r2SCAN+rVV10 gives the reaction Sn-O + NH3 → Sn-NH2 + H-O of one molecule with one Sn-O bond in amorphous phase of ZnSnO₃ (one 2.06 Å bond taken as typical, Sn (attacked, 6 O neighbours) and O (leaving, 2 Zn and 2 Sn neighbours at 91°, 98° and 104° to the bond), bare site before the molecule comes) (remark: a learned potential made the glass) a Bader charge of the attacked Sn of 2.54 e and a Bader charge of the leaving O of -1.29 e.